First-principles data

We ran r²SCAN+rVV10 on HfCl4 adsorbed on a full inhibitor layer of aniline (bound by aniline + OH* → C6H6N* + H2O; 3.8 per nm²), less one molecule per cell, on native-oxide model for ruthenium consisting of a disordered RuO2 layer on Ru(0001) with 3.8 OH per square nanometre (cell footprint 1.57 nm²) (remark: its electronic state is in doubt; one patch of a glass that a learned potential made) and found that its smallest separation between an Cl atom of the molecule and an H atom of an inhibitor is 2.45 Å, its nearest-neighbour distance from the molecule's Hf to surface O is 2.05 Å, its height of the precursor Hf atom above the topmost heavy atom of the undisturbed layer is -2.6 Å and its Bader charge of the adsorbate is -0.13 e.
We ran r²SCAN+rVV10 on MoCl5 adsorbed on a full inhibitor layer of butylphosphonic acid (bound by BuPO3H2 → PC4H10O3* + ½ H2; 5.7 per nm²), less one molecule per cell, on bare Ru(0001) surface (cell footprint 1.57 nm²) (remark: the adsorbed precursor is ionized, so this holds only at about one per cell; the reference layer relaxed to a lower form) and found that its smallest separation between an Cl atom of the molecule and an H atom of an inhibitor is 2.76 Å, its height of the precursor Mo atom above the topmost heavy atom of the undisturbed layer is 0.8 Å and its Bader charge of the adsorbate is -0.75 e.
When MoCl5 adsorbed on a full inhibitor layer of dichlorodimethylsilane (bound by SiMe2Cl2 + H* → SiC2H6Cl* + HCl; 2.6 per nm²) on a-Si3N4 surface bearing 4.3 NH2 groups and 4.3 NH groups per nm² (cell footprint 1.16 nm²) is calculated with r²SCAN+rVV10 (remark: its electronic state is in doubt; one patch of a glass that a learned potential made; the slab has a lower form), the smallest separation between an Cl atom of the molecule and an H atom of an inhibitor is 2.69 Å, the height of the precursor Mo atom above the topmost heavy atom of the undisturbed layer is 2.2 Å and the Bader charge of the adsorbate is -0.23 e.
When MoCl5 adsorbed on a full inhibitor layer of butanethiol (bound by BuSH → C4H9S* + ½ H2; 6.1 per nm²) on bare Cu(111) (1.48 nm² cell) is calculated with r²SCAN+rVV10 (remark: the adsorbed precursor is ionized, so this holds only at about one per cell), the smallest separation between an Cl atom of the molecule and an H atom of an inhibitor is 2.82 Å, the height of the precursor Mo atom above the topmost heavy atom of the undisturbed layer is 3.6 Å and the Bader charge of the adsorbate is -0.56 e.
When MoCl5 adsorbed on a full inhibitor layer of aniline (bound by aniline → C6H6N* + H*; 4.5 per nm²), less one molecule per cell, on bare C54-TiSi2(001) slab (cell footprint 1.57 nm²) is calculated with r²SCAN+rVV10 (remark: the slab has a lower form), the smallest separation between an Cl atom of the molecule and an H atom of an inhibitor is 2.39 Å, the nearest-neighbour distance from the molecule's Cl to surface Ti is 2.52 Å, the height of the precursor Mo atom above the topmost heavy atom of the undisturbed layer is -1.4 Å and the Bader charge of the adsorbate is -0.81 e.
We ran r²SCAN+rVV10 on MoCl5 adsorbed on a full inhibitor layer of aniline (bound by aniline + OH* → C6H6N* + H2O; 3.9 per nm²) on amorphous Ta2O5 surface with an OH density of 4.7 nm⁻² (cell footprint 1.27 nm²) (remark: its electronic state is in doubt; one patch of a glass that a learned potential made; the adsorbed precursor is ionized, so this holds only at about one per cell; the slab has a lower form) and found that its smallest separation between an Cl atom of the molecule and an H atom of an inhibitor is 2.57 Å, its height of the precursor Mo atom above the topmost heavy atom of the undisturbed layer is -0.5 Å and its Bader charge of the adsorbate is -0.61 e.
When MoCl5 adsorbed on a full inhibitor layer of acetylacetone (enol) (bound by Hacac + OH* → C5H7O2* + H2O; 3.0 per nm²), less one molecule per cell, on monoclinic ZrO2(-111), hydroxylated (4.5 bridging OH per nm²) (cell footprint 1.33 nm²) is calculated with r²SCAN+rVV10 (remark: the reference layer relaxed to a lower form), the smallest separation between an Cl atom of the molecule and an H atom of an inhibitor is 2.80 Å, the height of the precursor Mo atom above the topmost heavy atom of the undisturbed layer is 1.2 Å and the Bader charge of the adsorbate is -0.27 e.